DFT results

We ran LDA on Co_Zn in SnZnMg (space group No. 36) (sublattice concentration 1/8) and found that its average DOS within approximately ±0.4 eV of the Fermi level is 0.338 states/eV per atom.
We ran HSE on V_Mg× in Mg₄Ca₃Ge₄ (space group No. 12) (supercell of 33 atoms) and found that its average DOS within approximately ±0.4 eV of the Fermi level is 0.174 states/eV per atom.
When Sc_Ni in CsCl-type nickel monoaluminide (sublattice concentration 1/16) is calculated with r2SCAN-L, the average DOS within approximately ±0.4 eV of the Fermi level is 0.498 states/eV per atom.
When Ir_Zn× (next to 4 Au, 2 Ir and 6 Zn) in Zn₅Au₂Ir (space group No. 12) (supercell of 32 atoms) is calculated with r²SCAN, the average DOS within approximately ±0.4 eV of the Fermi level is 0.308 states/eV per atom.
When V_Sr× in AuSrF₄ (space group No. 140) (supercell of 24 atoms) is calculated with vdW-DF3-opt1, the average DOS within approximately ±0.4 eV of the Fermi level is 0.452 states/eV per atom.
We ran r2SCAN+SOC on Hᵢ× in GaCuZrGe (space group No. 129) (supercell of 32 atoms) and found that its average DOS within approximately ±0.4 eV of the Fermi level is 0.425 states/eV per atom.
When Nb_Au (next to 10 Au and 2 Sn) in zeta′-SnAu₅ (sublattice concentration 1/20) is calculated with GGA-PBEsol, the average DOS within approximately ±0.4 eV of the Fermi level is 0.377 states/eV per atom.
We ran r2SCAN+rVV10 on V_Hf× (site 1 of 2) in NbTa₂Hf₃C₆ (space group No. 2) (supercell of 24 atoms) and found that its average DOS within approximately ±0.4 eV of the Fermi level is 0.199 states/eV per atom.